Calculated properties

crystal; space group; system; functional; result
MnAs2O4; P42/mbc, tetragonal; at 600 K; r²SCAN+U; "κ_L along a 1.5 W/(m K); phonon thermal conductivity along b 1.5 W/(m K); κ_L,c 2.9 W/(m K)"
Ni2MgO4; I41/amd, tetragonal; at 300 K; r²SCAN+U; "lattice heat conductivity 22 W/(m K); isotope-pure lattice thermal conductivity (LTC) 23 W/(m K); lattice thermal conductivity at a grain size of 100 nm 12 W/(m K); phonon thermal diffusivity D_ph 7.3 mm²/s; isochoric heat capacity Cv 3.04 MJ/(m³ K); anharmonic linewidth/frequency (heat-capacity-weighted, %) 0.89"
LiAuS; Fddd; at 300 K; r2SCAN meta-GGA; "lattice heat conductivity 1.7 W/(m K); isotope-pure lattice thermal conductivity (LTC) 1.7 W/(m K); lattice thermal conductivity at a grain size of 100 nm 1.4 W/(m K); phonon thermal diffusivity D_ph 0.86 mm²/s; isochoric heat capacity Cv 1.98 MJ/(m³ K); anharmonic linewidth/frequency (heat-capacity-weighted, %) 5.1"
BaCuCO3F2; Pbcm, orthorhombic; at 300 K; r2SCAN meta-GGA; "κ_L along a 1.3 W/(m K); phonon thermal conductivity along b 1.7 W/(m K); κ_L,c 1.7 W/(m K)"